Simulation summary

We ran HSE06 hybrid DFT on Li8SnSiO8 (space group Amm2) and found that its computed bandgap energy is 5.30 eV.
When Mn₄CoAl₅ (space group P4/mmm) (ε_biax = +1% in the (001) plane) is calculated with SOGGA11, the computed bandgap energy is 0.00 eV.